Crystal  Symmetry  System  Theory  Distance between the Si-O neighbours that the load stretches most (at 0% tensile strain) [Å]  Distance between the Si-O neighbours that the load stretches most (at 1.2% tensile strain) [Å]  Distance between the Si-O neighbours that the load stretches most (at 3% tensile strain) [Å]  Distance between the Si-O neighbours that the load stretches most (at 6% tensile strain) [Å]  Distance between the Si-O neighbours that the load stretches most (at 9% tensile strain) [Å]  Distance between the Si-O neighbours that the load stretches most (at 12% tensile strain) [Å]
SiO₂  P3₁21, No. 152  alpha-quartz form, loaded perpendicular to (0001), transverse cell dimensions held constant  DFT (r2SCAN)  1.613  1.613  1.614  1.616  1.617  1.627